Within PET-OMat-S+D3(BJ) (machine-learned potential), LaScInN₃ in Imm2 (remark: doubtful: it relaxed to a cell whose proportions differ from the given one's by over 8%) is found to have an E_f of -1.1 eV/atom.
Within r²SCAN, ZnZrO₃ in R-3 (remark: without LO-TO splitting) is found to have a highest Γ-point phonon frequency of 656 cm⁻¹.
Within PBEsol+D3(BJ)-ATM, Ba₃CaTe₄ in Cmmm is found to have a calculated energy band gap of 1.3 eV.
TiWGe2Si2 in C2 was studied in r2SCAN+rVV10+SOC, where its atomic volume equals 15 Å^3/atom.
K2SrTa2O7 in I4/mmm (at 9 GPa) was studied in r²SCAN (remark: without LO-TO splitting), where its highest Γ-point phonon frequency equals 851 cm⁻¹.
In₂C₃N₆ in C2/m was studied in r²SCAN, where its calculated energy band gap equals 1.4 eV.
Within HSE06, Cs₂HfCl₄Br₂ in I4/mmm (remark: doubtful: it includes the strain energy of another functional's geometry) is found to have an E_f of -2.1 eV/atom.
In2Al3P5 in Imm2 was studied in r²SCAN, where its average electron effective mass equals 0.34 mₑ.
Within r²SCAN, ZnTl₂SnSb₄ in I-42m is found to have a density of 6.518 g/cm3, a ⟨d_NN⟩ of 2.743 Å, a unit cell dimension a of 6.486 Å, a unit-cell parameter c of 13.08 Å and an average distance from the Sb site to its 4 nearest neighbors of 2.819 Å.
Hf₂WB₂ in P4/mbm (constrained to the Ta₂WB₂ lattice) was studied in PBEsol+SOC, where its density of states within about 0.2 eV of the Fermi energy equals 0.444 states/eV per atom.
Within HISS, Na₂Ga₂S₃Se in C2 is found to have a calculated energy band gap of 4.1 eV.
Ru₂Ni in P-62m was studied in LDA, where its atomic volume equals 12 Å^3/atom.
Ag₄AuSn in C2 (uniaxial strain ∥ [001]: -2.4%) was studied in r²SCAN, where its distance from Ag to its farthest first-shell neighbor equals 2.987 Å and its mean transverse normal strain equals 0.973 %.
Within r²SCAN, Sr4Mn4Sn3Ge in I4mm (remark: not the ground state; without LO-TO splitting) is found to have a highest Γ-point phonon frequency of 197 cm⁻¹.
ZnIn2SeS3 in Cm was studied in GGA-PBEsol, where its lowest q = 0 optical phonon frequency ν_opt (minus sign if imaginary) equals 71.26 cm⁻¹.
Rb₄SSe in P4/mmm (+0.5% (001) biaxial strain) was studied in vdW-DF-cx, where its calculated energy band gap equals 1.9 eV.